Simulation summary

We ran r2SCAN on Sr$_2$Ag$_3$AuGa$_4$ (space group P$\bar{4}$m2) and found that its average atomic basin volume of strontium from Bader analysis is 19.5 Å³, its average atomic basin volume of silver from Bader analysis is 24.1 Å³, its average atomic basin volume of gold from Bader analysis is 26.6 Å³ and its average atomic basin volume of gallium from Bader analysis is 19.8 Å³.
When BaAg2Br4 (space group I-42d) is calculated with r2SCAN+rVV10, the average atomic basin volume of silver from Bader analysis is 23.6 Å³, the average atomic basin volume of barium from Bader analysis is 26.5 Å³ and the average atomic basin volume of bromine from Bader analysis is 35.1 Å³.
We ran r2SCAN on HfNi$_4$Zn (space group F$\bar{4}$3m) and found that its average atomic basin volume of hafnium from Bader analysis is 12.8 Å³, its average atomic basin volume of nickel from Bader analysis is 12.3 Å³ and its average atomic basin volume of zinc from Bader analysis is 12.8 Å³.
When MgSc$_2$MoO$_6$ (space group P1) is calculated with r2SCAN+U, the average atomic basin volume of magnesium from Bader analysis is 4.8 Å³, the average atomic basin volume of scandium from Bader analysis is 8.5 Å³, the average atomic basin volume of molybdenum from Bader analysis is 10.7 Å³ and the average atomic basin volume of oxygen from Bader analysis is 13.5 Å³.
When BaYGa (space group P4/nmm) is calculated with r2SCAN, the average atomic basin volume of barium from Bader analysis is 34.7 Å³, the average atomic basin volume of yttrium from Bader analysis is 20.5 Å³ and the average atomic basin volume of gallium from Bader analysis is 49.0 Å³.
When Hf$_6$CrBi$_2$ (space group P$\bar{6}$2m) is calculated with r2SCAN, the average atomic basin volume of hafnium from Bader analysis is 18.9 Å³, the average atomic basin volume of chromium from Bader analysis is 20.9 Å³ and the average atomic basin volume of bismuth from Bader analysis is 31.8 Å³.
We ran r2SCAN on KAgF$_4$ (space group I4/mcm) and found that its average atomic basin volume of potassium from Bader analysis is 18.5 Å³, its average atomic basin volume of silver from Bader analysis is 15.0 Å³ and its average atomic basin volume of fluorine from Bader analysis is 15.9 Å³.
We ran r2SCAN on ordered Zr$_2$Sn$_{0.5}$Ge$_{0.5}$ (space group P4/mcc) and found that its average atomic basin volume of zirconium from Bader analysis is 19.6 Å³, its average atomic basin volume of tin from Bader analysis is 27.0 Å³ and its average atomic basin volume of germanium from Bader analysis is 23.3 Å³.
We ran r2SCAN on TiV$_4$W$_3$ (space group P4/mmm) and found that its average atomic basin volume of titanium from Bader analysis is 10.6 Å³, its average atomic basin volume of vanadium from Bader analysis is 11.2 Å³ and its average atomic basin volume of tungsten from Bader analysis is 20.5 Å³.
When Cs$_2$Li$_2$BaI$_6$ (space group C2/m) is calculated with r2SCAN+rVV10, the average atomic basin volume of cesium from Bader analysis is 44.0 Å³, the average atomic basin volume of lithium from Bader analysis is 4.4 Å³, the average atomic basin volume of barium from Bader analysis is 29.5 Å³ and the average atomic basin volume of iodine from Bader analysis is 63.5 Å³.
When Mo3Te4Se2 (space group P-6m2) is calculated with r2SCAN+rVV10, the average atomic basin volume of molybdenum from Bader analysis is 15.4 Å³, the average atomic basin volume of tellurium from Bader analysis is 31.1 Å³ and the average atomic basin volume of selenium from Bader analysis is 25.7 Å³.
When ordered Cu$_2$Se$_{2.5}$S$_{0.5}$ (space group Pmmn) is calculated with r2SCAN, the average atomic basin volume of copper from Bader analysis is 12.6 Å³, the average atomic basin volume of selenium from Bader analysis is 24.2 Å³ and the average atomic basin volume of sulfur from Bader analysis is 21.5 Å³.
When WCl$_5$ (space group C2/m) is calculated with r2SCAN+U+rVV10, the average atomic basin volume of tungsten from Bader analysis is 11.8 Å³ and the average atomic basin volume of chlorine from Bader analysis is 28.2 Å³.
When Cs$_3$ThU$_3$Se$_8$ (space group R$\bar{3}$m) is calculated with r2SCAN+rVV10, the average atomic basin volume of cesium from Bader analysis is 38.7 Å³, the average atomic basin volume of thorium from Bader analysis is 22.4 Å³, the average atomic basin volume of uranium from Bader analysis is 22.8 Å³ and the average atomic basin volume of selenium from Bader analysis is 38.6 Å³.
We ran r2SCAN on RbSrRhF$_6$ (space group Imma) and found that its average atomic basin volume of rubidium from Bader analysis is 27.5 Å³, its average atomic basin volume of strontium from Bader analysis is 16.7 Å³, its average atomic basin volume of rhodium from Bader analysis is 12.3 Å³ and its average atomic basin volume of fluorine from Bader analysis is 15.6 Å³.
When LaScIr$_2$Ga$_2$ (space group P$\bar{3}$m1) is calculated with r2SCAN, the average atomic basin volume of lanthanum from Bader analysis is 22.1 Å³, the average atomic basin volume of scandium from Bader analysis is 10.2 Å³, the average atomic basin volume of iridium from Bader analysis is 26.8 Å³ and the average atomic basin volume of gallium from Bader analysis is 15.8 Å³.
When Ag$_6$AlF$_{12}$ (space group R$\bar{3}$) is calculated with r2SCAN, the average atomic basin volume of silver from Bader analysis is 17.0 Å³, the average atomic basin volume of aluminum from Bader analysis is 3.0 Å³ and the average atomic basin volume of fluorine from Bader analysis is 13.2 Å³.
When Rb$_2$WF$_8$ (space group Imm2) is calculated with r2SCAN, the average atomic basin volume of rubidium from Bader analysis is 25.9 Å³, the average atomic basin volume of tungsten from Bader analysis is 7.7 Å³ and the average atomic basin volume of fluorine from Bader analysis is 14.4 Å³.
We ran r2SCAN+rVV10 on PdZr$_2$Se$_6$ (space group C2/m) and found that its average atomic basin volume of palladium from Bader analysis is 19.4 Å³, its average atomic basin volume of zirconium from Bader analysis is 13.2 Å³ and its average atomic basin volume of selenium from Bader analysis is 28.0 Å³.
We ran r2SCAN on Ag2ZnAlS4 (space group I-4) and found that its average atomic basin volume of silver from Bader analysis is 21.0 Å³, its average atomic basin volume of zinc from Bader analysis is 13.1 Å³, its average atomic basin volume of aluminum from Bader analysis is 5.3 Å³ and its average atomic basin volume of sulfur from Bader analysis is 27.3 Å³.
When Zr$_2$CuAuGa$_2$ (space group P3m1) is calculated with r2SCAN, the average atomic basin volume of zirconium from Bader analysis is 14.8 Å³, the average atomic basin volume of copper from Bader analysis is 16.3 Å³, the average atomic basin volume of gold from Bader analysis is 24.4 Å³ and the average atomic basin volume of gallium from Bader analysis is 17.6 Å³.
When NbBr$_4$ (space group C2/m) is calculated with r2SCAN+rVV10, the average atomic basin volume of niobium from Bader analysis is 13.2 Å³ and the average atomic basin volume of bromine from Bader analysis is 32.6 Å³.
We ran r2SCAN on Ba$_5$Pb$_3$ (space group I4/mcm) and found that its average atomic basin volume of barium from Bader analysis is 36.3 Å³ and its average atomic basin volume of lead from Bader analysis is 60.5 Å³.
When YTaFe (space group P4/nmm) is calculated with r2SCAN, the average atomic basin volume of yttrium from Bader analysis is 17.9 Å³, the average atomic basin volume of tantalum from Bader analysis is 18.6 Å³ and the average atomic basin volume of iron from Bader analysis is 24.0 Å³.
When Cs3Sc(AsO4)2 (space group P-3m1) is calculated with r2SCAN, the average atomic basin volume of cesium from Bader analysis is 32.2 Å³, the average atomic basin volume of scandium from Bader analysis is 8.5 Å³, the average atomic basin volume of arsenic from Bader analysis is 7.4 Å³ and the average atomic basin volume of oxygen from Bader analysis is 16.3 Å³.
We ran r2SCAN on FeCo3Al4 (space group P4/mmm) and found that its average atomic basin volume of iron from Bader analysis is 17.3 Å³, its average atomic basin volume of cobalt from Bader analysis is 18.0 Å³ and its average atomic basin volume of aluminum from Bader analysis is 5.5 Å³.
When NaCaAcCl$_6$ (space group P$\bar{3}$1c) is calculated with r2SCAN+rVV10, the average atomic basin volume of sodium from Bader analysis is 9.9 Å³, the average atomic basin volume of calcium from Bader analysis is 13.0 Å³, the average atomic basin volume of actinium from Bader analysis is 24.8 Å³ and the average atomic basin volume of chlorine from Bader analysis is 35.7 Å³.
When Na$_2$Pd(SeO$_3$)$_2$ (space group C2/m) is calculated with r2SCAN, the average atomic basin volume of sodium from Bader analysis is 8.6 Å³, the average atomic basin volume of palladium from Bader analysis is 21.3 Å³, the average atomic basin volume of selenium from Bader analysis is 17.3 Å³ and the average atomic basin volume of oxygen from Bader analysis is 15.6 Å³.
When LaCuSi (space group P6$_3$/mmc) is calculated with r2SCAN, the average atomic basin volume of lanthanum from Bader analysis is 22.3 Å³, the average atomic basin volume of copper from Bader analysis is 17.8 Å³ and the average atomic basin volume of silicon from Bader analysis is 24.4 Å³.
When Ba$_3$SrSb$_3$ (space group P2$_1$3) is calculated with r2SCAN+rVV10, the average atomic basin volume of barium from Bader analysis is 30.0 Å³, the average atomic basin volume of strontium from Bader analysis is 22.6 Å³ and the average atomic basin volume of antimony from Bader analysis is 54.2 Å³.
When NdRh3B2 (space group P6/mmm) is calculated with r2SCAN, the average atomic basin volume of neodymium from Bader analysis is 17.1 Å³, the average atomic basin volume of rhodium from Bader analysis is 15.8 Å³ and the average atomic basin volume of boron from Bader analysis is 8.1 Å³.
When Cs$_5$TlPb$_8$ (space group R$\bar{3}$m) is calculated with r2SCAN, the average atomic basin volume of cesium from Bader analysis is 43.6 Å³, the average atomic basin volume of thallium from Bader analysis is 34.5 Å³ and the average atomic basin volume of lead from Bader analysis is 47.0 Å³.